Simulation summary

Pt2Ba3Sb4 (C2/m, monoclinic)
functional: r²SCAN+rVV10
volume-normalised absorption cross-section of a small spherical particle in water over 400–700 nm: 14 μm²/μm³
volume-normalised absorption cross-section of a small spherical particle in water over 700–1350 nm: 4.3 μm²/μm³